First-principles data

1. Hg3Bi2 intermetallic in P-3m1, in the unit cell of Au3Bi2: DFT (PBEsol) density of states within about 0.2 eV of the Fermi energy 0.407 states/eV per atom
2. TiWNa2S4 in P3m1, at 1 GPa: DFT (PBEsol) density of states within about 0.2 eV of the Fermi energy 0.520 states/eV per atom, electron spin polarization in an energy window around EF -5.44 %, largest on-site spin moment 0.431 μB
3. MnFePtCo5 intermetallic in Pmmm, ε_[010] = +2%, uniaxial: DFT (PBE) density of states within about 0.2 eV of the Fermi energy 1.202 states/eV per atom, electron spin polarization in an energy window around EF -42.47 %, largest on-site spin moment 3.077 μB, E_strained − E_unstrained 2.938 meV/atom, longitudinal stress in uniaxial tension (+) or compression (−) 3.900 GPa
4. tin lead silicide Sn2Pb3Si3 in R3m, biaxial ε∥ = +1%, (0001) plane: DFT (PBEsol) density of states within about 0.2 eV of the Fermi energy 0.127 states/eV per atom, E_strained − E_unstrained 1.877 meV/atom, avg. in-plane stress (+ = tension) 0.866 GPa
5. Ti2TaNbN4 in R3m, +1.6% biaxial strain in the (0001) plane: DFT (LDA) density of states within about 0.2 eV of the Fermi energy 0.439 states/eV per atom
6. CoAg intermetallic in Pmm2, in the unit cell of CoCu: DFT (PBE) density of states within about 0.2 eV of the Fermi energy 0.973 states/eV per atom, electron spin polarization in an energy window around EF -71.56 %, largest on-site spin moment 1.466 μB
7. Si3C2Ge in Imm2, biaxial ε∥ = -4.5%, (001) plane: DFT (r2SCAN) density of states within about 0.2 eV of the Fermi energy 0.131 states/eV per atom
8. Zr5C2N3 in R-3m, biaxial ε∥ = -1.2%, (0001) plane: DFT (PBEsol) density of states within about 0.2 eV of the Fermi energy 0.251 states/eV per atom, E_strained − E_unstrained 5.924 meV/atom, avg. in-plane stress (+ = tension) -6.466 GPa
9. titanium niobium tantalum carbide TiNb2TaC4 in P2/m, biaxial ε∥ = +2.4%, (100) plane: DFT (PBE) density of states within about 0.2 eV of the Fermi energy 0.355 states/eV per atom, E_strained − E_unstrained 21.41 meV/atom, avg. in-plane stress (+ = tension) 13.05 GPa
10. bismuth ruthenium aluminum oxide Bi2RuAlO6 in R-3: DFT (PBEsol) density of states within about 0.2 eV of the Fermi energy 0.444 states/eV per atom, electron spin polarization in an energy window around EF -85.76 %, largest on-site spin moment 0.719 μB
11. Ru7Ni3 intermetallic in Amm2, biaxial ε∥ = +0.8%, (100) plane: DFT (PBE) density of states within about 0.2 eV of the Fermi energy 1.199 states/eV per atom, E_strained − E_unstrained 2.677 meV/atom, avg. in-plane stress (+ = tension) 4.244 GPa
12. tantalum tungsten silicide Ta2WSi6 in C222: DFT (PBE) density of states within about 0.2 eV of the Fermi energy 0.293 states/eV per atom
13. hafnium zirconium titanium nitride HfZrTiN3 in Imm2: DFT (PBEsol) density of states within about 0.2 eV of the Fermi energy 0.373 states/eV per atom
14. NiPd intermetallic in R-3m: DFT (PBE) density of states within about 0.2 eV of the Fermi energy 1.611 states/eV per atom, average Fermi velocity 2.829 10⁵ m/s, electron spin polarization in an energy window around EF -78.03 %, largest on-site spin moment 0.852 μB
15. manganese antimonide Mn2Sb in P4/nmm, under +4.5% shear between [001] and [110]: revTPSS (remark: not the ground state) density of states within about 0.2 eV of the Fermi energy 0.818 states/eV per atom, electron spin polarization in an energy window around EF -38.97 %, largest on-site spin moment 3.086 μB [measured: unstrained Mn2Sb (Cu2Sb type, P4/nmm): ordered moment = 2.1 μB (for Mn, Mn1 site, antiparallel to Mn2)]
16. Ti2CS2 in I4/mmm, biaxial ε∥ = -1%, (001) plane: r²SCAN+rVV10 (remark: doubtful) density of states within about 0.2 eV of the Fermi energy 0.177 states/eV per atom
17. β′-CuZn: DFT (r2SCAN) density of states within about 0.2 eV of the Fermi energy 0.235 states/eV per atom, average Fermi velocity 14.05 10⁵ m/s
18. Pd4SiGe3 in Pm, on the lattice of Ni4SiGe3: DFT (PBE) density of states within about 0.2 eV of the Fermi energy 0.220 states/eV per atom
19. YMg3Si2 in P6/mmm, at 1 GPa: DFT (r2SCAN) density of states within about 0.2 eV of the Fermi energy 0.419 states/eV per atom
20. Ge2SiC in P3m1, at 1.5 GPa: revPBE density of states within about 0.2 eV of the Fermi energy 0.418 states/eV per atom, average Fermi velocity 6.355 10⁵ m/s
21. WPt intermetallic in Pmma, biaxial ε∥ = -3%, (100) plane: SCAN density of states within about 0.2 eV of the Fermi energy 0.497 states/eV per atom, average Fermi velocity 4.922 10⁵ m/s
22. Ni3Co3Al2 in P-6m2, on the lattice of Ir3Co3Al2: vdW-DF2 density of states within about 0.2 eV of the Fermi energy 1.605 states/eV per atom, electron spin polarization in an energy window around EF -70.90 %, largest on-site spin moment 1.454 μB
23. platinum nickel germanide PtNiGe2 in Pmc21, ε_biax = -2.4% in the (001) plane, all other strains zero: LAK density of states within about 0.2 eV of the Fermi energy 0.243 states/eV per atom
24. Ruddlesden-Popper Sr2MoO4, ε_[110] = +2.4%, uniaxial: DFT (PBE) density of states within about 0.2 eV of the Fermi energy 0.384 states/eV per atom
25. MnFe intermetallic in Pm-3m: WC density of states within about 0.2 eV of the Fermi energy 1.106 states/eV per atom, average Fermi velocity 3.174 10⁵ m/s, electron spin polarization in an energy window around EF 50.44 %, G_Hill 109.7 GPa, Hill-averaged Young's modulus 288.1 GPa, single-crystal elastic constant C11 330.3 GPa
26. strontium manganese zirconium oxide SrMn2ZrO6 in P4/mmm, at 12 GPa: PW91+U density of states within about 0.2 eV of the Fermi energy 0.151 states/eV per atom, electron spin polarization in an energy window around EF 38.61 %, largest on-site spin moment 3.750 μB
27. lanthanum oxide LaO in Fm-3m: DFT (PBEsol) (remark: doubtful) density of states within about 0.2 eV of the Fermi energy 0.484 states/eV per atom
28. NaSb in P63/mmc: MS2 density of states within about 0.2 eV of the Fermi energy 0.705 states/eV per atom
29. Au2HgInSn in P-6m2: DFT (PBE) density of states within about 0.2 eV of the Fermi energy 0.429 states/eV per atom
30. HfWCN in R3m, at 10 GPa: DFT (PBE) density of states within about 0.2 eV of the Fermi energy 0.301 states/eV per atom, average Fermi velocity 6.646 10⁵ m/s
31. Ti3Nb2N5 in R-3m, at 3 GPa: DFT (PBE) density of states within about 0.2 eV of the Fermi energy 0.428 states/eV per atom
32. Ni2Cu3 intermetallic in C2/m, biaxial ε∥ = +2.4%, (001) plane: DFT (LDA) (remark: doubtful) density of states within about 0.2 eV of the Fermi energy 0.801 states/eV per atom